Computed values

cerium rhenium oxide CeRe2O7 in Cmcm, No. 63 by r²SCAN+U (remark: the magnetic order is undecided) -> magnetic moment per atom 0.2 μ_B/atom
cesium lead oxide Cs4PbO4 in P-1, No. 2 by r2SCAN -> calculated smallest direct band-gap energy E_g,dir 2.32 eV
GaN4SbZn2 in Pmn2_1, No. 31, gap: HSE06, wavelength: 589, thickness: 500 by r²SCAN+D4 with independent particles and HSE06's gap, at long wavelengths -> static refractive index in the independent-particle approximation 2.39, independent-particle birefringence Δn in the long-wavelength limit 0.035
RbCaSb in P4/nmm by HSE06 -> calculated bandgap energy 2.1 eV
bismuth oxide Bi7O12 in R-3, No. 148 by PET-MAD, harmonic (on a structure that the potential relaxed and DFT didn't) -> frequency of the softest zone-centre optic mode with a machine-learning interatomic potential (negative when imaginary) 64 1/cm, highest zone-centre mode wavenumber from an ML force field neglecting LO/TO splitting 663 1/cm, phonon ω_min over cell-doubling q (ML potential, < 0 if imaginary) 39 1/cm, MLIP minimum phonon frequency ω_min (negative if imaginary, otherwise 0) 0 1/cm, upper limit of the phonon spectrum predicted by an ML potential 680 1/cm, first moment of the normalised phonon DOS from a machine-learned potential 240 1/cm
HgTlSi5As3 in P3m1 by HSE06 -> calculated bandgap energy 0.1 eV
iron sesquioxide (Fe2O3) in Imm2, No. 44 by PBE -> mass density 3.32 g/cm^3, energy above the convex hull of competing phases 8 meV atom⁻¹, E_coh per atom 5.11 eV atom⁻¹; vs experiment: Fe2O3 (hematite, R-3c): density = 5200 kg/m³, or 5.2 g/cm³ (293 K); Fe2O3 (hexagonal, R-3c): cohesive energy = 4.9479 eV per atom (0 K)
EuO6SbSr2 in R-3, No. 148 by r2SCAN -> mass density 6.25 g/cm^3, energy above the convex hull of competing phases 8 meV atom⁻¹, E_coh per atom 5.26 eV atom⁻¹; vs experiment: EuO6SbSr2 (tetragonal): density = 6.3 g/cm³
scandium nickel phosphide ScNiP in P6_3/mmc, No. 194 by PBE -> formation energy -1.2 eV atom⁻¹
Li4O5Te in P-1, No. 2 by r2SCAN -> mass density 4.29 g/cm^3, energy above the convex hull of competing phases -45 meV atom⁻¹, E_coh per atom 4.19 eV atom⁻¹
La4Sb4SeSr in I4/mmm, No. 139 by r2SCAN -> volume 35 A^3/atom
magnesium dititanate (MgTi2O5) in Cmcm, No. 63 by PET-OMat, Reuss's bound at 300 K, on a structure that the potential relaxed and DFT didn't -> Reuss bulk modulus at 300 K from a machine-learning interatomic potential 151.6 GPa; vs experiment: bulk modulus = 158 GPa (karrooite, pseudobrookite type, disordered cations, isothermal, K' fixed at 4, high-pressure X-ray diffraction)